Computed values

Formula, Space group, experiment, Theory, Total (electronic + ionic) dielectric constant
1:2 ordered perovskite barium magnesium tantalum oxide, -, "static permittivity 25 (ceramic, at 10.5 GHz)", HSE06, 29
CaV3O8, P2_1/m, -, "r²SCAN+U, with HSE06's ε∞", 27